DFT results

[r²SCAN] monoclinic Zr4Sc2C3S3 (C2/c): distance between the nearest zirconium and carbon atoms = 2.31 Å, distance between the nearest scandium and carbon atoms = 2.34 Å, distance between the nearest scandium and sulfur atoms = 2.63 Å
[r²SCAN] Ta2Zn3Al (P63/mmc): Zn–Zn nearest-neighbor distance = 2.41 Å, distance between the nearest zinc and aluminum atoms = 2.53 Å, distance between the nearest tantalum and zinc atoms = 2.92 Å
[r²SCAN] cubic AlZnScLa (F-43m): distance between the nearest lanthanum and zinc atoms = 3.11 Å, distance between the nearest scandium and aluminum atoms = 3.11 Å, distance between the nearest scandium and zinc atoms = 3.11 Å
[r²SCAN] TiRh2Cu (P4/mmm): distance between the nearest rhodium and copper atoms = 2.63 Å, distance between the nearest titanium and rhodium atoms = 2.63 Å
[r²SCAN] monoclinic In3Zn2Ba3 (C2/m): Zn–Zn nearest-neighbor distance = 2.63 Å, distance between the nearest zinc and indium atoms = 2.75 Å, distance between the nearest barium and zinc atoms = 3.40 Å, distance between the nearest barium and indium atoms = 3.61 Å
[r²SCAN] Ca4PdIn (C2/c): distance between the nearest calcium and palladium atoms = 2.99 Å, distance between the nearest calcium and indium atoms = 3.30 Å
[r²SCAN] monoclinic PdCo2Zr8 (C2/m): distance between the nearest zirconium and cobalt atoms = 2.37 Å, distance between the nearest zirconium and palladium atoms = 2.79 Å
[r²SCAN] NbPt6Cu (P4/mmm): distance between the nearest platinum and copper atoms = 2.76 Å, Pt–Pt nearest-neighbor distance = 2.76 Å, distance between the nearest niobium and platinum atoms = 2.77 Å
[r²SCAN+U] trigonal Mo2EuFrO8 (P-3m1): distance between the nearest molybdenum and oxygen atoms = 1.72 Å, distance between the nearest europium and oxygen atoms = 2.30 Å, distance between the nearest francium and oxygen atoms = 3.36 Å
[r²SCAN] monoclinic IrCuCa2O6 (P2_1/c): distance between the nearest copper and oxygen atoms = 1.94 Å, distance between the nearest iridium and oxygen atoms = 1.94 Å, distance between the nearest calcium and oxygen atoms = 2.31 Å
[r²SCAN] cubic PtRh7 (Fm-3m): distance between the nearest rhodium and platinum atoms = 2.70 Å, Rh–Rh nearest-neighbor distance = 2.70 Å
[r²SCAN] trigonal RhKIO6 (P312): distance between the nearest iodine and oxygen atoms = 1.91 Å, distance between the nearest rhodium and oxygen atoms = 1.99 Å, distance between the nearest potassium and oxygen atoms = 2.74 Å
[r²SCAN] rhombohedral Ir5La2B2 (R-3m): distance between the nearest iridium and boron atoms = 2.15 Å, Ir–Ir nearest-neighbor distance = 2.71 Å, distance between the nearest lanthanum and iridium atoms = 3.12 Å
[r²SCAN] monoclinic AgPt4Ba8 (Cm): distance between the nearest barium and platinum atoms = 3.10 Å, distance between the nearest barium and silver atoms = 3.53 Å
[r²SCAN+rVV10] trigonal ordered RbYSe0.5S1.5 (P3m1): distance between the nearest yttrium and sulfur atoms = 2.77 Å, distance between the nearest yttrium and selenium atoms = 2.86 Å, distance between the nearest rubidium and sulfur atoms = 3.30 Å
[r²SCAN+rVV10] rhombohedral C2PCl9 (R-3m): distance between the nearest carbon and chlorine atoms = 1.77 Å, distance between the nearest carbon and phosphorus atoms = 2.01 Å, distance between the nearest phosphorus and chlorine atoms = 2.05 Å